DFT results

When the band of the bend of CH bonded to two C and Hf (mixed with the rock of CH3 bonded to N; the 2nd highest in wavenumber of 5 such; 2 modes per cell) at the reacting site before the step O-Hf(C5H5)(NMe2)2* → O-HfH(C5H5)(NMe2)* + MeN=CH2 (earlier: HfCp(NMe2)3 binds at O-H and loses NMe2 as HNMe2) on α-cristobalite SiO$_2$(101) with a single-silanol density of 4.9 nm⁻² (lateral cell size 1.6 nm²) is calculated with r2SCAN+rVV10, the weight of the assigned motion in the band is 54 %.
When the band of the rock of CH3 bonded to N (mixed with the rock of CH3 bonded to C; rock of CH2 bonded to C and N; the higher in wavenumber of 2 such; 3 modes per cell) at the reacting site after the step Hf(NEtMe)4 → Hf(NEtMe)3* + NEtMe* on bare Si(100), with buckled dimers (p(2×2)) (1.2 nm² cell) is calculated with r2SCAN+rVV10 (remark: the product may have lower forms), the weight of the assigned motion in the band is 31 %.